DFT results

Task: estimate the BEEF-vdW result for triclinic C8H6N2O2Se4 in P-1 (with the lattice vectors of C8H6N2O2S4).
Answer: calculated energy gap 0.78 eV

Task: estimate the BEEF-vdW result for La2NiO4 in I4/mmm (+5.4% shear strain between [100] and [001]) (remark: not the ground state; doubtful).
Answer: τ 3.176 GPa

Q: What does PBEsol give for orthorhombic Ca2CdZnSe4 in Fmm2?
A: The strong optical absorption onset E_onset at 10 μm⁻¹ is 2.829 eV, the reflectance (589 nm) is 21.59 %, the real part of the complex refractive index at 589 nm is 2.717, the imaginary refractive index (589 nm) is 0.211, the real part of the complex refractive index at 193 nm is 1.699 and the imaginary refractive index (193 nm) is 1.630.

Q: What does PBEsol give for orthorhombic In5N2As3 in Imm2?
A: The formation energy from the elements is 0.01 eV per atom.

Task: estimate the HSE06 result for tetragonal CaAg2GeS4 in I-42m.
Answer: lattice parameter along the a axis 6.994 angstrom, c lattice constant 7.171 angstrom, mass per unit volume 4.324 g/cm^3, mean NN distance 2.399 angstrom, minimum first-shell distance around S 2.211 angstrom and d_max from S to its first coordination shell 2.211 angstrom

Task: estimate the PBEsol result for tetragonal Mg6SnSiO2 in P4/mmm.
Answer: C33 144.7 GPa, C44 57.96 GPa, Poisson's ratio from the Hill-averaged bulk and shear moduli 0.226, isotropic aggregate VP 6.601 km s⁻¹, transverse acoustic velocity vT in polycrystalline form 3.926 km s⁻¹ and θD from the mean sound velocity 518.8 K

Q: What does HSE06 give for UReB3 in P63/mmc (+0.8% uniaxial strain along [11-20]) (remark: doubtful: the average over energy may be far from the value at the Fermi level itself, and can even change the other way)?
A: The average DOS within approximately ±0.2 eV of the Fermi level is 0.314 states/eV per atom.

Task: estimate the PBEsol result for TiCo4Cu in F-43m (remark: doubtful).
Answer: net spin moment 0.62 μ_B/atom

Task: estimate the WC result for hcp copper.
Answer: average DOS within approximately ±0.2 eV of the Fermi level 0.329 states/eV per atom and mean Fermi speed 9.506 10⁵ m/s

Q: What does r²SCAN+rVV10 give for trigonal Al2CuGeO5 in P3m1 (remark: doubtful: the cells may be in different spin or electronic states, so their differences needn't come from the stated change)?
A: The average DOS within approximately ±0.2 eV of the Fermi level is 0.391 states/eV per atom.

Task: estimate the r2SCAN result for orthorhombic NbPd2 in Immm (pressure: 9 GPa).
Answer: lattice parameter along the a axis 2.786 angstrom, cell length b 3.888 angstrom, c lattice constant 8.298 angstrom, mass per unit volume 11.30 g/cm^3, mean NN distance 2.763 angstrom and minimum first-shell distance around Nb 2.763 angstrom

Task: estimate the rigid-ion Morse (force field) result for orthorhombic BaSrZr2O6 in Amm2 ((100)-plane biaxial strain: -1%) (remark: doubtful).
Answer: E_strained − E_unstrained 4.109 meV per atom and avg. in-plane stress (+ = tension) -4.645 GPa